[PBE] WAl4 (I4/m), Ta substituting for W, 1 in 5: a = 6.561 Å, c-axis lattice parameter = 3.624 Å, ⟨d⟩ from the doped site to its 12 NNs = 2.827 Å, lattice volume change on a per-atom basis = 1.192 %